crystal  space group  system  method  remark  surface energy [J/m²]
Ti2WCo3Ge3  Amm2, No. 38  (010) surface, 5.2 Å thin film  PBEsol  -  2.60
KNaGe2As2  P3m1, No. 156  (11-20) surface, 5.7 Å thin film  LAK  doubtful: it includes the strain energy of another functional's geometry  0.37
Mn3B4  Immm  (100) surface, 4.4 Å film  r²SCAN  doubtful  2.98
Pb4AsI5  C2/m, No. 12  (100) surface, 9.6 Å thin film  PET-MAD-S 1.6+D3(BJ) (machine-learned potential)  -  0.17
Co3Pt5  P4/mmm  (110) surface, 3.8 Å film  PBEsol  -  2.50
V7Cr  I4/mmm, No. 139  (100) surface, 4.2 Å thin film  PBEsol  -  2.81
Sr2MgZn  P4/mmm, No. 123  (110) surface, 13.7 Å thin film  r²SCAN+SOC  -  0.54
Pb2Sn2S3Se  P4mm, No. 99  (110) surface, 8.8 Å thin film  r²SCAN  -  0.24